According to r2SCAN+rVV10, CdAc$_{6}$Si$_{2}$S$_{14}$ (P3) has an electric field gradient V$_{zz}$ at Cd of 1.21 ×10²¹ V/m² and an EFG asymmetry parameter η at the Cd site of 0.00.
At the r2SCAN+rVV10 level, ZnHg$_{2}$Cl$_{6}$ (C2/c) shows an electric field gradient V$_{zz}$ at Zn of -6.62 ×10²¹ V/m², an EFG asymmetry parameter η at the Zn site of 0.28, an absolute value of the nuclear quadrupole coupling constant of zinc of 19.5 MHz and a highest Zn NQR frequency of 5.77 MHz.
At the r²SCAN level, RuY$_{3}$Ca (P2$_{1}$/m) shows an electric field gradient V$_{zz}$ at Ca of -1.21 ×10²¹ V/m², an EFG asymmetry parameter η at the Ca site of 0.14, an absolute value of the nuclear quadrupole coupling constant of calcium of 1.19 MHz, a highest Ca NQR frequency of 0.255 MHz, an electric field gradient V$_{zz}$ at Ru of -5.72 ×10²¹ V/m² and an EFG asymmetry parameter η at the Ru site of 0.29.
At the r²SCAN level, SnRh$_{5}$ (Cmmm) shows an electric field gradient V$_{zz}$ at Sn of 1.58 ×10²¹ V/m² and an EFG asymmetry parameter η at the Sn site of 0.63.
According to r2SCAN+rVV10, Sr$_{4}$Ba$_{2}$As$_{3}$F$_{2}$ (I4/mmm) has an electric field gradient V$_{zz}$ at Ba of -5.16 ×10²¹ V/m², an EFG asymmetry parameter η at the Ba site of 0.00, an absolute value of the nuclear quadrupole coupling constant of barium of 29.5 MHz, a highest Ba NQR frequency of 14.7 MHz, an electric field gradient V$_{zz}$ at Sr of 3.61 ×10²¹ V/m² and an EFG asymmetry parameter η at the Sr site of 0.14.
At the r²SCAN level, SnMgFr$_{2}$ (Cmcm) shows an electric field gradient V$_{zz}$ at Sn of -3.46 ×10²¹ V/m² and an EFG asymmetry parameter η at the Sn site of 0.91.
According to r²SCAN, GaCsSiO$_{4}$ (P6$_{3}$) has an electric field gradient V$_{zz}$ at Cs of -0.086 ×10²¹ V/m², an EFG asymmetry parameter η at the Cs site of 0.00, an absolute value of the nuclear quadrupole coupling constant of cesium of 0.0072 MHz, a highest Cs NQR frequency of 0.0015 MHz, an electric field gradient V$_{zz}$ at Ga of 1.59 ×10²¹ V/m² and an EFG asymmetry parameter η at the Ga site of 0.00.
At the r²SCAN level, NpCuSr$_{2}$S$_{5}$ (Cmc2$_{1}$) shows an electric field gradient V$_{zz}$ at Cu of -2.12 ×10²¹ V/m², an EFG asymmetry parameter η at the Cu site of 0.73, an absolute value of the nuclear quadrupole coupling constant of copper of 11.3 MHz and a highest Cu NQR frequency of 6.11 MHz.
At the r2SCAN+U+rVV10 level, MnCoBr$_{4}$ (C2/m) shows an electric field gradient V$_{zz}$ at Co of 8.09 ×10²¹ V/m², an EFG asymmetry parameter η at the Co site of 0.10, an absolute value of the nuclear quadrupole coupling constant of cobalt of 82.1 MHz, a highest Co NQR frequency of 17.6 MHz, an electric field gradient V$_{zz}$ at Mn of 0.53 ×10²¹ V/m² and an EFG asymmetry parameter η at the Mn site of 0.68.
According to r²SCAN, AuRh$_{2}$Ta (Pmmn) has an electric field gradient V$_{zz}$ at Ta of 3.61 ×10²¹ V/m², an EFG asymmetry parameter η at the Ta site of 0.99, an absolute value of the nuclear quadrupole coupling constant of tantalum of 277 MHz, a highest Ta NQR frequency of 53.1 MHz, an electric field gradient V$_{zz}$ at Rh of -3.61 ×10²¹ V/m² and an EFG asymmetry parameter η at the Rh site of 0.01.
According to r2SCAN+rVV10, Ca$_{3}$SbP (R3c) has an electric field gradient V$_{zz}$ at Ca of -5.21 ×10²¹ V/m², an EFG asymmetry parameter η at the Ca site of 0.52, an absolute value of the nuclear quadrupole coupling constant of calcium of 5.14 MHz, a highest Ca NQR frequency of 1.07 MHz, an electric field gradient V$_{zz}$ at Sb of 4.85 ×10²¹ V/m² and an EFG asymmetry parameter η at the Sb site of 0.00.
At the r²SCAN level, Y₂MnIr₃ intermetallic (R3̄m) shows an electric field gradient V$_{zz}$ at Y of 1.54 ×10²¹ V/m², an EFG asymmetry parameter η at the Y site of 0.00, an electric field gradient V$_{zz}$ at Mn of -4.92 ×10²¹ V/m², an EFG asymmetry parameter η at the Mn site of 0.00, an absolute value of the nuclear quadrupole coupling constant of manganese of 39.2 MHz and a highest Mn NQR frequency of 11.8 MHz.